Computed values

[r²SCAN] VTi2ZrN4 [F222], neutral vanadium vacancy defect (Va_V), 32-atom cell, μ_i = μ_i(pure element): defect formation energy = 1.6 eV
[LDA] Ca2BiPO6 [Cmc21]: theoretical band gap = 3.5 eV
[PBEsol] Au5Ag [P4/mmm]: density of states within about 0.4 eV of the Fermi level = 0.299 states/eV per atom
[r²SCAN] AlTa4Si [P4/mcc], Nb replacing Ta (Nb_Ta), substitution level 1/16: lattice constant a = 6.250 Å, lattice constant c = 5.094 Å, mean distance from the doped site to its 5 nearest neighbours = 2.698 Å, change in volume per atom = 0.133 %
[r²SCAN+D3(BJ)] HfSTe [P-3m1], Bi replacing Te (Bi_Te), substitution level 1/8: lattice constant a = 3.743 Å, lattice constant c = 12.92 Å, mean distance from the doped site to its 3 nearest neighbours = 3.008 Å, change in volume per atom = -0.249 %
[r²SCAN+rVV10] Nb2FeO6(010) surface [C2/m], 5.6-Å-thick slab: electron affinity = 3.1 eV
[HSE06] Hg2Zn3S4Se [I-4m2], (100) surface, 7.9 Å film: theoretical smallest direct gap = 2.159 eV
[PET-OMAD-S (machine-learned potential)] SnPdRhHf [F-43m]: volume = 17 Å³/atom
[PBEsol] PdSrSi [P213]: energy of formation = -0.8 eV/atom
[LDA] NbMoS3Se, Br substituting for Se in a sheet, 1 in 6 (remark: doubtful): work function = 5.9 eV
[PBEsol+DMFT] Hf5MnSb2 [I4/mcm]: largest lasting moment of a d shell in the paramagnet = 0.744 μB, largest instantaneous moment of a d shell = 2.122 μB, mass enhancement of the quasiparticles = 1.286
[PBEsol] Pt4CaSi2 [P42/mnm], neutral native Si interstitial (Si_i), 28-atom supercell: density of states within about 0.4 eV of the Fermi level = 0.360 states/eV per atom
[HSE06] GaFe6(0001) surface [R-3m], 17.1-Å-thick slab (remark: doubtful): spin polarisation near the Fermi level = -42.99 %
[HSE06+D3] CuC4NH3I [P-1], two-dimensional crystal, 1 layer thick: electron affinity = 3.2 eV
[HSE06] Bi2SnGa2 [I4/mmm], Sb replacing Bi (Sb_Bi), substitution level 1/10: density of states within about 0.4 eV of the Fermi level = 0.465 states/eV per atom
[PBEsol] Ga2Pt2Mg [Pmmn]: volume = 17 Å³/atom
[PBEsol] NiMnN2(110) surface [I-42d], 7.5-Å-thick slab: work function = 5.1 eV
[PBEsol] CrB-type NiB(001) surface, 8.9-Å-thick slab: work function = 5.3 eV
[PET-OMat-S (machine-learned potential)] Ag7Co9 [P3m1]: bulk modulus = 127 GPa
[PBEsol] stannite Cu2CdSnS4 [I-42m], Pt substituting for Sn, 1 in 5: substitution energy = 1.7 eV
[MACE-MPA-0 (machine-learned potential)] La2Rh2Au [P2/m]: shear modulus (Hill average) = 21.86 GPa, Young's modulus (Hill average) = 59.93 GPa, Poisson's ratio (Hill average) = 0.371, longitudinal speed of sound in a polycrystal = 3.326 km/s, transverse speed of sound in a polycrystal = 1.507 km/s, elastic Debye temperature = 176.6 K
[BEEF-vdW] NiRuSc2(110) surface [P4/mmm], 13.5-Å-thick slab: work function = 4.1 eV
[LDA] ZnIr6Ti5 [Immm]: density of states within about 0.4 eV of the Fermi level = 0.702 states/eV per atom
[PBEsol] ZrSc2Mg2(001) surface [I4/mmm], 11.0-Å-thick slab: surface energy = 0.8 J/m2
[r²SCAN+D3(BJ)] TaTi3S2Te5Se [Pm]: mean distance from Ti to its nearest neighbour = 2.398 Å
[optB88-vdW] TaHfTiSe6 [Cm], two-dimensional crystal, 2L: density of states within about 0.2 eV of the Fermi level = 0.423 states/eV per atom
[optPBE-vdW] Sn6CuAu5(10-10) surface [P-31m], 6.4-Å-thick slab: density of states within about 0.2 eV of the Fermi level = 0.615 states/eV per atom
[LDA] Ca4SrO5(010) surface [C2/m], 3.4-Å-thick slab: theoretical smallest direct gap = 2.956 eV
[HSE06] Bi2MnMgS4Br2(100) surface [C2/m], 12.5-Å-thick slab (remark: not the ground state): ionization energy = 5.2 eV
[LDA] V2SrO6 [C2/m]: theoretical smallest direct gap = 2.460 eV
[PBEsol] AuPd6Fe2(001) surface [Fmmm], 11.7-Å-thick slab: net moment = 0.9 μB/atom
[BLYP] beta-PtO2 (remark: doubtful: it includes the strain energy of another functional's geometry): energy of formation = -0.6 eV/atom; vs expt.: PtO2 (phase not stated): formation enthalpy = -133.98 kJ/mol (298 K)